Computed values

Task: estimate the r2SCAN+rVV10 result for Dy-doped wurtzite GaN with Dy on 25% of cation sites (fully relaxed, single Ga36Dy12N48 SQS, single domain) (remark: not checked against measurements).
Answer: piezoelectric tensor element e33 1.52 C/m², piezoelectric tensor element e31 -0.61 C/m², piezoelectric tensor element e15 -0.34 C/m² and thin-film piezoelectric stress constant e31,f (clamped) -1.31 C/m²

Task: estimate the HSE06 result for Ta,N-codoped polar orthorhombic Hf0.5Zr0.5O2 (Pca2₁) with Ta on 3.12% of cation sites and N on 1.56% of anion sites (at zero stress, single quasirandom Zr16Hf15TaO63N supercell without domain walls, tensor axes: 1 long axis, 3 along P (P = 0 in fluorite)) (remark: not checked against measurements).
Answer: piezoelectric tensor element e33 -1.34 C/m², piezoelectric tensor element e31 -2.09 C/m², piezoelectric tensor element e32 -1.65 C/m², piezoelectric tensor element e15 -0.35 C/m² and piezoelectric tensor element e24 0.62 C/m²

Task: estimate the r²SCAN result for Be/Si co-substituted wurtzite GaN with cation-site fractions of 12.5% Be and 12.5% Si (fully relaxed, single Ga36Be6Si6N48 SQS, single domain) (remark: not checked against measurements).
Answer: piezoelectric tensor element e33 0.44 C/m², piezoelectric tensor element e31 -0.33 C/m², piezoelectric tensor element e15 -0.22 C/m² and thin-film piezoelectric stress constant e31,f (clamped) -0.44 C/m²

Task: estimate the LDA result for defective WZ ZnO with an uncompensated vacancy fraction of 2.08% on the O sublattice (unstrained single-domain Zn48O47 supercell) (remark: not checked against measurements).
Answer: piezoelectric tensor element e33 1.25 C/m², piezoelectric tensor element e31 -0.65 C/m², piezoelectric tensor element e15 -0.50 C/m² and thin-film piezoelectric stress constant e31,f (clamped) -1.28 C/m²

Task: estimate the r²SCAN result for Ga/La co-substituted wurtzite AlN with cation-site fractions of 12.5% Ga and 12.5% La (fully relaxed, single Al36Ga6La6N48 SQS, single domain) (remark: not checked against measurements).
Answer: piezoelectric tensor element e33 1.41 C/m², piezoelectric tensor element e31 -0.50 C/m², piezoelectric tensor element e15 -0.52 C/m² and thin-film piezoelectric stress constant e31,f (clamped) -0.98 C/m²

Q: What does r2SCAN+rVV10 give for polar o-ZrO2 co-doped on the cation sublattice with Ba (3.12%) and Ta (6.25%) (at zero stress, single quasirandom Zr29Ta2BaO64 supercell without domain walls, tensor axes: 1 long axis, 3 along P (P = 0 in fluorite)) (remark: not checked against measurements)?
A: The piezoelectric tensor element e33 is -1.76 C/m², the piezoelectric tensor element e31 is -1.99 C/m², the piezoelectric tensor element e32 is -1.94 C/m², the piezoelectric tensor element e15 is -0.24 C/m² and the piezoelectric tensor element e24 is 0.81 C/m².

Task: estimate the PBEsol result for Ce-alloyed polar Pca2₁ ZrO2 with Ce on 9.38% of cation sites (at zero stress, single quasirandom Zr29Ce3O64 supercell without domain walls, tensor axes: 1 long axis, 3 along P (P = 0 in fluorite)) (remark: not checked against measurements).
Answer: piezoelectric tensor element e33 -1.69 C/m², piezoelectric tensor element e31 -1.38 C/m², piezoelectric tensor element e32 -1.69 C/m², piezoelectric tensor element e15 -0.18 C/m² and piezoelectric tensor element e24 0.79 C/m²

Task: estimate the PBEsol result for wurtzite Al0.67Sc0.33N with Mg on 6.25% of the cation sites and compensating vacancies on 2.08% of the N sites (stress-free, one quasi-random Al29Sc16Mg3N47 cell, single domain) (remark: not checked against measurements).
Answer: piezoelectric tensor element e33 2.86 C/m², piezoelectric tensor element e31 -0.70 C/m², piezoelectric tensor element e15 -0.26 C/m² and thin-film piezoelectric stress constant e31,f (clamped) -2.93 C/m²